First-principles data

| formula | case | functional | remark | net atomic charge on the attacked Si (Bader) [e] | leaving N Bader charge [e] | partial charge (Bader) on the molecule's O [e] | atoms-in-molecules (AIM) net charge of the transferred hydrogen [e] |
|---|---|---|---|---|---|---|---|
| hydrogenated amorphous silicon carbonitride (SiCN:H) with 39% H (modelled as Si36N22C28H54) | reaction Si-N + H2O → Si-OH + H-N of one molecule with one Si-N bond, at one 1.77 Å bond picked for a low transition state, with the attacked Si bonded to 2 N and 2 C, and the leaving N to 1 H and 2 Si at angles of 116° and 118° to the bond, with the molecule beside it, before it reacts | r2SCAN+rVV10 | the glass is a bond-switching model | 2.87 | -1.91 | -1.25 | 0.58 |